Computed values

crystal, symmetry, case, functional, "best power factor with electrons, as a mean over directions, by a model fitted to full matrix elements [μW/(cm K²)]"
InSiTe3, P-31m, carriers: electrons, "a model fitted to full electron-phonon transport (PBEsol, on bands fitted to HSE06's, with spin-orbit coupling)", 18